formula	space group	theory	remark	energy per atom referenced to the Pca21 structure [meV atom⁻¹]
HfO2	P42/nmc	GGA-PBE	-	27.35
monoclinic zirconium oxide	-	PW91	doubtful: it includes the strain energy of another functional's geometry	-23.01
zirconium diselenide	P21/c	SCAN	doubtful: it includes the strain energy of another functional's geometry	-33.70